{"compound": "cubic barium rhodium fluoride (BaRhF6)", "space_group": "Fm-3m, cubic", "method": "hybrid DFT (HSE06)", "max. abs. magnetic moment per Rh atom (within atomic spheres) [μ_B]": 0.62}
{"compound": "trigonal Ho-Co-Sn compound Ho7Co6Sn23", "space_group": "P-3m1, trigonal", "method": "DFT (r2SCAN)", "Re(ε) at 633 nm": 1.7, "imaginary part of the dielectric constant at a wavelength of 633 nm": 31}
{"compound": "CsCuInBr6", "space_group": "P1", "method": "r2SCAN+rVV10", "net magnetic moment μ [μB/atom]": 0.0}
{"compound": "tetragonal scandium titanium gold nitride (Sc2TiAuN)", "space_group": "P4/mmm, tetragonal", "method": "DFT (r2SCAN)", "ω_p [eV]": 2.85, "RMS Fermi velocity [×10⁵ m/s]": 3.03, "ρλ [×10⁻¹⁶ Ω m²]": 19.9, "ħω_p,min [eV]": 2.48, "largest principal value of ω_p [eV]": 3.48, "ρλ product along the best axis [×10⁻¹⁶ Ω m²]": 15.7}